| Compound | System | Functional | Remark | Ligand-uptake reaction energy [eV] |
|---|---|---|---|---|
| F-terminated m-ZrO2(-111) (18.0 F nm⁻²) | reaction Zr* + F* + Sn(acac)2(g) → Zr(acac)* + SnF(acac)(g) at a top Zr atom (originally bonded to 6 F; already out on the surface, 6.4 Å from its lattice site), reconstructed surface, 1.33 nm² cell | ωB97M-V//r2SCAN+rVV10 | not checked against measurements; includes a rearrangement of the surface; the surface has many rebuilt forms, and lower ones may exist; the surface is metastable, as it has a lower form | -1.18 |